Computed values

Zr3CuAu2Ga3Sn3 (P-1), -3% biaxial strain in the (010) plane, other dimensions held; MS-PBEl; density of states within about 0.4 eV of the Fermi energy 0.379 states/eV per atom
trigonal platinum titanium niobium sulfide PtTiNb₂S₈ (P3m1, no. 156); r2SCAN+D3(BJ); density of states within about 0.4 eV of the Fermi energy 0.364 states/eV per atom